With PET-OMat-S (machine-learned potential), we obtain for tetragonal GdTeSe2O (P4/nmm) an average volume per atom of 23.0 Å^3/atom. With PBEsol, we obtain for hexagonal TiIrGe (P-6m2) (-1.5% axial strain in the [0001] direction) an average volume per atom of 14.6 Å^3/atom. With PBEsol, we obtain for orthorhombic Ga3AlAsSb3 (Pmm2) ((100)-plane biaxial strain: +1.2%) an average volume per atom of 27.5 Å^3/atom. With r2SCAN, we obtain for tetragonal SrLa3Zn2 (P4/mmm) an average volume per atom of 33.1 Å^3/atom.